Simulation summary

- B absorbed interstitially below the TiN(100) surface, B coverage of 1.4 atoms/nm², most favorable site 2.15 to 4.3 Å beneath the surface: rev-vdW-DF2 height of B above the clean surface's top atoms -3.42 Å, distance from B to the nearest N 1.52 Å, distance from B to the nearest Ti 1.96 Å, Bader charge of B 1.57 e